Calculations on N substituting for O in zinc oxide (charge 0, spin 1/2, about Cs symmetry, nucleus: Zn with 1 N at 1.96 Å and 3 O at 1.97 to 1.99 Å, 1.96 Å from the atom with the most spin) with PBEsol on HSE06 geometries (remark: its structure isn't quite that of the measured centre; the isotropic part lacks core polarization) yield a ⁶⁷Zn isotropic hyperfine interaction A<sub>iso</sub> of -10.5 MHz and a ⁶⁷Zn anisotropic hyperfine constant b (A∥ = a + 2b) of 5.16 MHz.